1. β-trisilicon tetranitride in No. 176, P dopant on a Si site paired with a C dopant on a Si site, charge -1, C1 symmetry, local vibrational mode: the 2nd highest of 5, mainly a stretch of N-C, in a phonon gap: r²SCAN (remark: its lab check passed, but had no case like this) harmonic isotopic shift Δν relative to ¹²C on ¹³C labeling of the defect's C atom -3.6 cm^-1, harmonic ¹⁴N → ¹⁵N isotope shift for an N atom 1.53 Å from the defect C atom -7.8 cm^-1
2. alpha-Al2O3 in R-3c, C on O's site next to Hf on Al's site, charge -1, C1 symmetry, local vibrational mode: the highest of 2: r²SCAN (remark: its lab check passed, but had no case like this) harmonic isotopic shift Δν relative to ¹²C on ¹³C labeling of the defect's C atom -35.1 cm^-1
3. alpha-quartz silicon(IV) oxide, interstitial H paired with an Al dopant on a Si site, charge 0, C1 symmetry, local vibrational mode: the only one, mainly a stretch of O-H: r²SCAN deuterium isotopic shift Δν in the harmonic approximation (D substituted for the defect H) -957.1 cm^-1, harmonic H/D frequency ratio with the defect's H replaced by D 1.374, ¹⁶O → ¹⁸O isotope shift of the harmonic frequency for an O atom 0.98 Å from the defect H atom -11.4 cm^-1
4. InGaZnO4 in P2/m, N on O's site next to a vacancy of O, Ga and Zn ordered in rows, charge +1, Cs symmetry, local vibrational mode: the only one: r²SCAN (remark: its lab check passed, but had no case like this) harmonic ¹⁴N → ¹⁵N isotope shift for the defect N atom -23.1 cm^-1
5. monoclinic HfO2 in P21/c, F on O's site next to interstitial H, charge 0, at a 3-fold site of O, C1 symmetry, local vibrational mode: the highest of 3: r²SCAN deuterium isotopic shift Δν in the harmonic approximation (D substituted for the defect H) -406.1 cm^-1, harmonic H/D frequency ratio with the defect's H replaced by D 1.393
6. 4H-carborundum in No. 186, Si self-interstitial, 4H polytype, charge -2, C1 symmetry, local vibrational mode: the 2nd highest of 4 found about its light atoms, mostly of atoms other than the defect's Si: r²SCAN (remark: further local modes may be missing; may lie within the host's longitudinal optical band) change in harmonic wavenumber when the defect's silicon-28 atom is replaced by silicon-30 -1.5 cm^-1
7. α-gallium mononitride, B dopant on a Ga site, charge 0, C3v symmetry, local vibrational mode: the 3rd highest of 4, 2-fold degenerate, in a phonon gap: r²SCAN (remark: its lab check passed, but had no case like this) ¹¹B→¹⁰B isotope shift of the harmonic frequency for the defect's B atom 4.4 cm^-1
8. 2H-tungsten(IV) selenide, interstitial H paired with a P dopant on a Se site, 2H polytype, at the measured lattice, charge 0, C3v symmetry, local vibrational mode: the 3rd highest of 4: r²SCAN deuterium isotopic shift Δν in the harmonic approximation (D substituted for the defect H) -5.5 cm^-1, harmonic H/D frequency ratio with the defect's H replaced by D 1.014
9. cubic diindium trioxide, interstitial N, charge +1, C1 symmetry, local vibrational mode: the only one, mainly a stretch of O-N: r²SCAN (remark: its lab check passed, but had no case like this) harmonic ¹⁴N → ¹⁵N isotope shift for the defect N atom -26.0 cm^-1, ¹⁶O → ¹⁸O isotope shift of the harmonic frequency for an O atom 1.25 Å from the defect N atom -38.4 cm^-1
10. sinoite (disilicon dinitride oxide), interstitial H paired with an Al dopant on a Si site, charge 0, C1 symmetry, local vibrational mode: the highest of 2, mainly a stretch of N-H: r²SCAN deuterium isotopic shift Δν in the harmonic approximation (D substituted for the defect H) -892.8 cm^-1, harmonic H/D frequency ratio with the defect's H replaced by D 1.371, harmonic ¹⁴N → ¹⁵N isotope shift for an N atom 1.03 Å from the defect H atom -6.9 cm^-1
11. zinc-blende SiGe in F-43m, interstitial C, an ordered alloy, charge +1, C2v symmetry, local vibrational mode: the 4th highest of 4, in a phonon gap: r²SCAN (remark: its lab check passed, but had no case like this) harmonic isotopic shift Δν relative to ¹²C on ¹³C labeling of the defect's C atom -8.8 cm^-1
12. rhombohedral perovskite lanthanum aluminium oxide, N dopant on an O site paired with a Mg dopant on an Al site, charge +3, C1 symmetry, local vibrational mode: the 2nd highest of 2 found about its light atoms, mainly a stretch of O-N: r²SCAN (remark: its lab check passed, but had no case like this; the defect has a further local mode, which wasn't calculated) harmonic ¹⁴N → ¹⁵N isotope shift for the defect N atom -18.4 cm^-1, ¹⁶O → ¹⁸O isotope shift of the harmonic frequency for an O atom 1.37 Å from the defect N atom -16.7 cm^-1
13. diamond cubic elemental silicon, interstitial Co paired with a substitutional C impurity, charge 0, C2v symmetry, local vibrational mode: the highest of 3 found about its light atoms: r²SCAN (remark: further local modes may be missing) harmonic isotopic shift Δν relative to ¹²C on ¹³C labeling of the defect's C atom -20.2 cm^-1, change in harmonic wavenumber when one silicon-28 atom 1.98 Å from the defect's carbon is replaced by silicon-30 -1.8 cm^-1
14. zinc blende ZnSe in No. 216, interstitial H paired with a Se vacancy, charge +1, C2v symmetry, local vibrational mode: the 3rd highest of 3, a bend or wag of H across its bonds to Zn and Zn: r²SCAN deuterium isotopic shift Δν in the harmonic approximation (D substituted for the defect H) -179.7 cm^-1, harmonic H/D frequency ratio with the defect's H replaced by D 1.408
15. cubic indium monophosphide in No. 216, interstitial H paired with a C dopant on a P site, charge 0, C3v symmetry, local vibrational mode: the 3rd highest of 4, 2-fold degenerate: r²SCAN deuterium isotopic shift Δν in the harmonic approximation (D substituted for the defect H) -85.9 cm^-1, harmonic H/D frequency ratio with the defect's H replaced by D 1.199, harmonic isotopic shift Δν relative to ¹²C on ¹³C labeling of the defect's C atom -15.1 cm^-1
16. 2H-tungsten(IV) sulfide in No. 194, interstitial H paired with interstitial H, 2H polytype, at the measured lattice, charge 0, C2h symmetry, local vibrational mode: the 4th highest of 5, mainly a rattling of the whole H2 molecule: r²SCAN harmonic isotopic wavenumber shift for H → D substitution at both H sites of the defect -159.5 cm^-1, ratio of harmonic wavenumbers before and after replacing both H atoms in the defect with deuterium 1.321